Calculated properties

* amorphous InGaO_x (In/Ga = 1/2), O atom (bonded to 3 In and 1 Ga; 3.28 Å from the defect) at interstitial H (charge +1; as a hydroxyl; nearest metals Ga at 2.3 Å, In at 2.6 Å, In at 2.6 Å, Ga at 2.7 Å and Ga at 2.7 Å): DFT-r2SCAN (remark: such values missed their lab check; a learned potential made the glass) ¹⁷O quadrupolar coupling constant C_Q -2.44 MHz, asymmetry parameter of the nuclear quadrupole interaction 0.85
* a-InGaZnO4 surface at a coverage of 6.9 OH/nm², band of the Ga-O stretch of O bonded to Ga and Si (mixed with the Si-O stretch of O bonded to Ga and Si; one mode per cell) at the reacting site before the step O-H* + O-SiH3* → (O)2SiH2* + H2 (earlier: SiH3(NiPr2) binds at O-H and loses NiPr2 as HNiPr2), 1.2 nm² cell: r2SCAN+rVV10 (remark: such values missed their lab check in r2SCAN+rVV10; one small patch, and a learned potential made the glass) harm. freq. 518 1/cm, harmonic frequency of the deuterated isotopologue (D replacing H) 477 1/cm
* W-for-Si substitution near the SiO2/Si3N4 interface, 1.2 Å into the amorphous SiO2 from interface 2, at a site bonded to 1 N + 3 O: HISS (remark: one site in one model; shallow levels aren't counted; includes a wider rearrangement of the stack) most stable defect charge state with the Fermi energy at the amorphous Si3N4 valence-band edge 1 e, stable defect charge for the Fermi level at the bottom of the conduction band of amorphous Si3N4 -2 e
* amorphous InZnO_x (In/Zn = 2/1), In atom (bonded to 6 O at 2.11 to 2.43 Å), defect-free, quenched sample 4: HSE06 on r2SCAN geometries (remark: such values missed their lab check, which had only other elements; a learned potential made the glass) ¹¹⁵In quadrupolar coupling constant C_Q 221 MHz
* Au(111) (clean surface), ordered monolayer of the alkyne C12H5F17 (R-C≡CH → RCC* + ½ H2, R = 1H,1H,2H,2H-perfluorodecyl), 3.43 molecules per nm², 1 per cell: optB88-vdW on rev-vdW-DF2 geometries (remark: not checked against measurements; noisy by about 0.05 eV; without the herringbone reconstruction) surface work function prior to functionalisation 5.49 eV
* surface-bound atomic nitrogen on molybdenum (111), the most weakly bound atom of an adsorbed layer of 9.7 N atoms/nm² (5 per cell), with the others left on the surface, most stable site: rev-vdW-DF2 (remark: the layer reconstructs the surface, and other reconstructions may be lower) maximum host displacement Δr_max due to all N atoms in the cell 1.41 Å, total strain energy of the substrate in the simulation cell, arising from all its N atoms 4.91 eV
* SiH3CH3 adsorbed on Si-terminated CoSi2(111) precovered with 1.3 iPr-amd per nm², 1.49 nm² cell, iPr-amd: N,N'-diisopropylacetamidinate: RPBE//rev-vdW-DF2 (remark: the same calculation in rev-vdW-DF2 missed its lab check on clean surfaces; the clean surface's cell may differ in width) ΔΔE_ads vs. clean surface (positive = weaker binding) 0.03 eV
* bare Cu(100), surface Cu atom (bonded to H and 8 Cu, and to Ge of the adsorbate; 0.1 Å above the adsorbate-free surface's top heavy atom; one of 3 alike) beside reacted GeH4 (split into GeH3 (on Cu) and H (on Cu)), coverage 0.99 per nm²: r2SCAN ΔSCF on r2SCAN+rVV10 geometries (remark: its lab check passed, but had no case like this; other products may be lower) Cu 2p3/2 core-level binding energy relative to EF (calibrated against one experimental peak) 932.97 eV, Cu 2p3/2 relative binding energy (substrate line set to zero) 0.16 eV, Cu 2p3/2 initial-state shift vs. the substrate line 0.06 eV, relaxation contribution to the Cu 2p3/2 chemical shift with respect to the substrate peak 0.10 eV
* Pca2_1 ZrO2 (111) slab in vacuum (6 cation layers), polar axis c, 1×2 cell, with 2 × (OH⁻ added on the positive face and H⁺ added on the negative face), doped with 2 Al for Zr and 1 O vacancy per 92 Å² cell, dopants in the outermost cation layer at the polarization's positive face: r2SCAN+rVV10 (remark: not checked against measurements; includes a lasting rearrangement of the host; sensitive to the arrangement of H; the k-mesh can miss a band edge) ionisation energy of the positively polarised face 6.61 eV, ionization potential of the negatively polarized surface 6.28 eV, electron affinity (positive polarization face) 2.46 eV, electron affinity (negative polarization face) 2.13 eV, theoretical band-gap energy (counting any surface states) 4.15 eV
* rutile GeO2 (P42/mnm), Ru on Ge's site, charge +1, spin 3/2, about D2h symmetry, nucleus: Ru with 6 O at 1.91 to 1.94 Å, part of the defect and with the most spin: PBEsol on HSE06 geometries (remark: not a gapped ground state in this method) local spin population from Voronoi analysis 1.810 electrons
* reaction SiCl* → Cl* + Si* on Si-terminated TaSi2(10-12) precovered with 11.8 Si per nm², 1.53 nm² cell: r2SCAN+rVV10//rev-vdW-DF2 (remark: the same calculation in rev-vdW-DF2 missed its lab check on clean surfaces' barriers; the surface itself rearranges; the layer rearranges into a higher form than its reference, and a lower one may exist) activation energy from the adsorbed reactant 0.81 eV, Ea,rev (from separately adsorbed products) 1.11 eV, transition-state destabilization relative to the clean surface, both energies referenced to the gas (positive = less stable) 0.19 eV
* hexagonal 4H-SiC(0001) with one OH per top-layer Si, ordered monolayer of the silanetriol C12H12O3Si (O-H* + R-Si(OH)3 → O-Si(OH)2R* + H2O, R = biphenyl-4-yl), 4.07 molecules per nm², 2 per cell: optB88-vdW on rev-vdW-DF2 geometries (remark: not checked against measurements; on the hexagonally stacked one of this polytype's two terraces; the silanes aren't cross-linked) reaction energy per molecule relative to the uncoated surface and gas-phase molecules (negative = favorable) -1.11 eV
* Ni(CH3NC(CH3)NCH2)(Me-amd) adsorbed on Ni/Si-terminated NiSi(010) (axes b < a < c), Me-amd: N,N'-dimethylacetamidinate: r2SCAN+rVV10//rev-vdW-DF2 (remark: the same calculation in rev-vdW-DF2 missed its lab check; the surface itself rearranges) E_f (vs. Ni(s), CH4(g), NH3(g), H2(g)) 6.34 eV
* Al7BN8 (Cm), Pt on B's site, an ordered alloy: DD-RSH-CAM (remark: spin-orbit coupling matters here, and is left out; less sure for a partly filled d or f shell; a charge may not be stable) E(3+/2+) - E_VBM 0.10 eV, E_CBM - E(3+/2+) 5.80 eV
* protolytic elimination of HCl from MoCl2I3 + HI to form MoClI4 in the gas phase: r2SCAN-D4//ωB97X-D3(BJ) (remark: the same calculation in ωB97M-V missed its lab check on activation energies) ΔH‡ (298 K, doublet path, vs. separated reactants) 18.4 kJ/mol
* HN(CH3)2 on the Al-terminated (100) surface of NiAl: detailed balance with unit sticking on RPBE//rev-vdW-DF2 (remark: the same calculation in rev-vdW-DF2 missed its lab check on binding energies) log10 k_des(200 °C) in s⁻¹ 10.4, log10 k_des(300 °C) in s⁻¹ 11.5, log10 k_des(400 °C) in s⁻¹ 12.3
* interstitially incorporated Pt in amorphous Ti47N33O20, relaxed from the largest voids, mean over sites: DFT-r2SCAN (remark: a learned potential made the glass) Bader charge of Pt at its equilibrium site -1.20 e, atomic volume of Pt at its relaxed site from Bader analysis 25.3 Å3, magnetic moment of Pt at rest (not at a saddle point) 0 μB, nearest-neighbor distance of Pt in the relaxed structure 2.36 Å
* HCHO* → CH2* + O* on Ir(111) precovered with 2.9 CH2CHCH2/nm², 1.03 nm² cell: rev-vdW-DF2 stretched C-O bond length in the TS geometry (bond breaking) 2.21 Å, magnitude of the TS imaginary frequency with the slab atoms held fixed 304 1/cm, net adsorbate charge at the transition state from Bader analysis -0.78 e, ZPE correction to the forward barrier -0.07 eV
* Ir-site Mg at the [1-10] symmetric tilt Σ3 (112) grain boundary in CsCl-type IrAl, one solute atom per 0.88 nm²: DFT-PBEsol (remark: not checked against measurements) effect of solute on work of separation, per solute atom, Rice-Wang (positive = cohesion-enhancing, negative = embrittling), ground-state solute site on either fracture surface -2.20 eV
* elementary step MoCl5(ads) + H(ads) → MoCl4(ads) + HCl(ads) on tetragonal MoSi2(110) (Mo/Si termination): harmonic transition-state theory on r2SCAN+rVV10//rev-vdW-DF2 (remark: the same calculation in rev-vdW-DF2 missed its lab check on barriers; the saddle is only one stage's, and another may be higher; DFT didn't follow the whole path) log10 of the forward rate constant in s⁻¹ at 200 °C, per site at unit coverages -8.7, log10 of the forward rate constant in s⁻¹ at 300 °C, per site at unit coverages -4.9, log10 of the forward rate constant in s⁻¹ at 400 °C, per site at unit coverages -2.2, lg(k_rev/s⁻¹) at 300 °C, site-normalised, unit coverages -0.1
* Ge on Si's site near the interface of SiO2 on Si0.5Ge0.5(001) strained to Si, 5.8 Å into the amorphous SiO2 from interface 1, at a site bonded to 4 O: DFT-r2SCAN (remark: one site in one model; shallow levels aren't counted) charge state with the lowest formation energy at every Fermi level in the Si0.5Ge0.5 gap 0.00 e
* non-crystalline In–Ga–Zn oxide with [In]:[Ga]:[Zn] = 2:1:3, Ga atom (bonded to 4 O at 1.83 to 1.94 Å), defect-free, quenched sample 5: HSE06 on r2SCAN geometries (remark: such values missed their lab check; a learned potential made the glass) ⁷¹Ga C_Q 17.8 MHz
* α-cristobalite SiO2(101) with 4.9 single silanols per nm², reaction OH* + tBuOH → OtBu* + H2O (surface group's replacement), 1.63 nm² cell: HSE06-D3(BJ)//r2SCAN+rVV10 with a CCSD(T) cluster correction (remark: not checked against measurements) barrier height ΔE‡ referenced to the adsorbed reactant state 1.70 eV, ΔETS (vs. separated reactants) 0.76 eV, ΔE‡_rev (adsorbed products → TS) 1.56 eV
* wurtzite AlN (P63mc), Mo on Al's site, charge -1, spin 2, about C1 symmetry, nucleus: Al with 4 N at 1.82 to 1.91 Å, 3.11 Å from the atom with the most spin: DFT-HSE06 (remark: the isotropic part lacks core polarization) ²⁷Al Fermi contact coupling A_iso 6.03 MHz, axial part b of the aluminum-27 hyperfine interaction (A∥ = A_iso + 2b) -0.58 MHz
* bare MgO(100), ligand transfer O* + BF3 → O-BF2* + F*, which hands F to a top Mg atom (originally bonded to 5 O), 1.41 nm² cell: RPBE//r2SCAN+rVV10 (remark: not checked against measurements) adsorption energy E_ads prior to reaction, with negative values for exothermic adsorption -1.24 eV, ΔE from the separated reactants to the product 0.42 eV
* gaseous RhCp(C2H4), name: (cyclopentadienyl)(ethylene)rhodium: CCSD(T)//ωB97X-D3(BJ) (remark: not checked against measurements; spin-contaminated) vertical detachment energy (VDE) of the anion 1.47 eV
* o-HfO2 (No. 29), substitutional N on the O site (NO), on the O site with 4 Hf neighbours at a mean 2.18 Å, net spin 1 μB at charge 0 and 0 μB at charge -1, in a metastable form at charge 0: HISS (remark: such values missed their lab check) lattice relaxation energy in charge state 0, starting from the relaxed structure of charge state -1 1.30 eV, dimensionless Huang–Rhys coupling constant S for the defect relaxing in charge state 0 from its charge -1 geometry 40, accepting-mode phonon energy ħΩ for charge state 0, along the 0/-1 configuration coordinate 28 meV, lattice relaxation energy in charge state -1, starting from the relaxed structure of charge state 0 1.40 eV, dimensionless Huang–Rhys coupling constant S for the defect relaxing in charge state -1 from its charge 0 geometry 41, accepting-mode phonon energy ħΩ for charge state -1, along the 0/-1 configuration coordinate 30 meV
* an O vacancy with added 2 H near the interface of SiO2 on the polar faces of Al0.25Ga0.75N, 1.0 Å into the amorphous SiO2 from interface 1, the metal face, (0001), of Al0.25Ga0.75N against SiO2: DFT-r2SCAN (remark: one site in one model; includes a wider rearrangement of the stack; not checked against measurements) passivation energy ΔE_pass w.r.t. molecular H2 at EF − E_VBM = Eg/2 in Al0.25Ga0.75N (< 0 if exothermic) -1.06 eV
* Pt (Fm-3m), interstitial He at the coherent twin boundary on (111): DFT-r2SCAN net atomic charge of He from Bader analysis, lowest-energy site in the fault -0.07 e, dNN(He), lowest-energy fault site 2.007 Å, Bader charge on He in the bulk-like region far from the fault -0.06 e, nearest-neighbor distance of He far from the fault 1.825 Å, relaxation volume far from the fault 10.2 Å3
* aqueous oxidation of the Ge-Ge bond of Ge(OGeH3)3-GeH3 (a cluster model of germanium under its native oxide) by peracetic acid, 3 further explicit waters, etchant at 1 mol/L, multistep oxidation: ωB97M-V/SMD//B3LYP-D4 (remark: this method missed its lab check; B3LYP-D4 and ωB97M-V disagree, so the saddle may be misplaced; ωB97M-V's barriers for Ge and SiGe are far above those from measured etch rates) activation free energy at 25 °C (largest rise from the reactants or any earlier minimum) 105.7 kJ/mol, log10 of the Eyring rate constant per bond (s⁻¹) at 25 °C and 1 M etchant -5.7, base-10 logarithm of the second-order rate constant per bond in L/(mol·s) from the Eyring equation at 25 °C and infinite dilution -5.7
* 7.6×10²⁰ cm⁻³ Tl-doped SiC (polytype 3C, F-43m, C-site dopant fraction 1.56%), periodic array of neutral dopants, at the undoped r2SCAN lattice, no spin-orbit coupling: DFT-r2SCAN (remark: not checked against measurements; its carriers are neither clearly free nor bound) theoretical average energy of the spin-majority Tl p gap state, referenced to the valence-band maximum 1.41 eV, theoretical bottom of the majority-spin Tl p level in the gap above the valence band edge 1.04 eV, theoretical upper edge of the majority-spin thallium p level in the band gap above the valence-band maximum 1.71 eV, occupation of the in-gap majority-spin Tl p state 100 %, percentage of the majority-spin Tl p in-gap level residing on the Tl atom 30 %
* ZB GaAs, W in an interstitial position (W_i), charge +1, spin 1/2, about C3v symmetry, nucleus: W with 4 Ga at 2.57 to 2.74 Å and 6 As at 2.78 to 2.89 Å, part of the defect and with the most spin: PBEsol on HSE06 geometries (remark: transition-metal guests' couplings missed their lab check; much of the isotropic part may be the PAW potential's error; the PAW potential made test molecules' isotropic parts too large; the orbital term is left out, and may be large; the isotropic part lacks core polarization) ¹⁸³W isotropic hyperfine coupling constant -28.9 MHz